First-principles data

Mg2NH [Fd-3m] by SCAN+rVV10 → cell volume per atom 11 A^3/atom
monoclinic Zn₂In₂PNO₂ [Pm, no. 6] by PBEsol+D3 → average DOS within approximately ±0.4 eV of the Fermi level 0.075 states/eV per atom